Computed values

* Mo atom at an interstitial site inside a suspended 2H-WS2 monolayer: hybrid DFT (HSE06) (remark: the same atoms are lower as another defect; not checked against measurements) binding energy of the free neutral atom to the sheet (positive if bound) -0.04 eV
* intralayer Se interstitial in freestanding monolayer 2H-WSe2 under 4% biaxial tensile strain: rev-vdW-DF2 (remark: the same atoms are lower as another defect; not checked against measurements) binding energy of the free neutral atom to the sheet (positive if bound) -0.94 eV
* one Al adatom on unsupported puckered single-layer GeS: rev-vdW-DF2 (remark: the same atoms are lower as another defect; not checked against measurements) binding energy of the free neutral atom to the sheet (positive if bound) 1.82 eV
* Sn adatom on a freestanding 1T-phase PtSe2 monolayer: r2SCAN+rVV10 (remark: depends on the cell's size; not checked against measurements) binding energy of the free neutral atom to the sheet (positive if bound) 2.16 eV
* Au adatom on free-standing monolayer TiS3: rev-vdW-DF2 (remark: depends on the cell's size; a carrier spreads over the cell; not checked against measurements) binding energy of the free neutral atom to the sheet (positive if bound) 1.56 eV
* an adatom of Cl on free-standing monolayer MoS2 (2H) under 2% biaxial compression: rev-vdW-DF2 (remark: not checked against measurements) binding energy of the free neutral atom to the sheet (positive if bound) 0.97 eV